formula	system	theory	remark	result
a-SiO2 with an OH site density of 4.1 sites/nm²	reaction O-H* + Cu(dmap)2 → O-Cu(dmap)* + Hdmap (Cu(dmap)2 = bis(1-dimethylamino-2-propoxo)copper) at a full inhibitor layer of (dimethylamino)trimethylsilane (bound by SiMe3(NMe2) + H* → SiC3H9* + C2H7N; 2.8 per nm²), less one molecule per cell,, 1.45 nm² supercell	rev-vdW-DF2//r²SCAN+rVV10	not checked against measurements; an unconfirmed saddle; one patch of a glass that a learned potential made; the slab has a lower form	ΔETS (vs. separated reactants) 0.08 eV; Ea from the adsorbed state 1.05 eV
bare amorphous HfO2	reaction Ru(tmm)(CO)3 → Ru(tmm)(CO)2* + CO (Ru(tmm)(CO)3 = tricarbonyl(trimethylenemethane)ruthenium) at a full inhibitor layer of butanethiol (bound by BuSH → C4H9S* + H*; 0.8 per nm²), 1.19 nm² cell	ωB97M-V//r²SCAN+rVV10	not checked against measurements; from a constrained structure, not a true saddle; one patch of a glass that a learned potential made	ΔETS (vs. separated reactants) 0.94 eV; Ea from the adsorbed state 2.12 eV; inhibitor-induced shift in transition-state energy (inhibited minus uninhibited surface, each at its best site) 0.79 eV
clean W(110)	reaction [C4H9S]* + Mo(NtBu)2(NMe2)2 → NMe2* + [C4H9S]Mo(NtBu)2(NMe2) (Mo(NtBu)2(NMe2)2 = bis(tert-butylimido)bis(dimethylamido)molybdenum) at a full inhibitor layer of butanethiol (bound by BuSH → C4H9S* + ½ H2; 6.1 per nm²), less one molecule per cell,, 1.48 nm² supercell	optB88-vdW//r²SCAN+rVV10	not checked against measurements; from a constrained structure, not a true saddle; the reference layer relaxed to a lower form	ΔETS (vs. separated reactants) 6.52 eV; Ea from the adsorbed state 7.57 eV
bare TiN(100)	reaction GaCl3 → GaCl2* + Cl* at a full inhibitor layer of butanethiol (bound by BuSH → C4H9S* + ½ H2; 5.6 per nm²), less one molecule per cell,, 1.78 nm² cell	rev-vdW-DF2//r²SCAN+rVV10	not checked against measurements; from a constrained structure, not a true saddle; other bonds change too; the reference layer relaxed to a lower form; the top may be a constrained point on the way into the layer	ΔETS (vs. separated reactants) 0.16 eV; inhibitor-induced shift in transition-state energy (inhibited minus uninhibited surface, each at its best site) 2.96 eV
Ru(0001) surface covered by a quarter monolayer of oxygen on hcp sites in a (2×2) pattern	reaction Ru(EtCp)2 → C14H17Ru* + H* (by C-H scission, on the surface's metal atoms; Ru(EtCp)2 = bis(ethylcyclopentadienyl)ruthenium) at a full inhibitor layer of aniline (bound by aniline → C6H6N* + ½ H2; 4.0 per nm²), less one molecule per cell,, 1.76 nm² supercell	r²SCAN+rVV10	not checked against measurements	ΔETS (vs. separated reactants) 0.23 eV; Ea from the adsorbed state 1.10 eV; inhibitor-induced shift in transition-state energy (inhibited minus uninhibited surface, each at its best site) 1.33 eV; energy change of reaction from isolated reactants to adsorbed products -0.06 eV
clean Cu(111)	reaction HfCp(NMe2)3 → Hf(C5H5)(NMe2)2* + NMe2* (HfCp(NMe2)3 = (cyclopentadienyl)tris(dimethylamido)hafnium) at a full inhibitor layer of octylphosphonic acid (bound by OctPO3H2 → PC8H18O3* + ½ H2; 5.4 per nm²), less one molecule per cell,, 1.48 nm² supercell	rev-vdW-DF2//r²SCAN+rVV10	not checked against measurements; a surface atom is drawn up, over an unknown barrier; from a constrained structure, not a true saddle; the inhibitors move aside, over an unknown barrier; the reference layer relaxed to a lower form	ΔETS (vs. separated reactants) 4.40 eV; Ea from the adsorbed state 4.94 eV; inhibitor-induced shift in transition-state energy (inhibited minus uninhibited surface, each at its best site) 4.60 eV